Calculated properties

Within r2SCAN, Y$_{4}$SbPS$_{2}$ (#10) is found to have a worst-axis ρ$_{0λ}$ of 24.6 ×10⁻¹⁶ Ω m².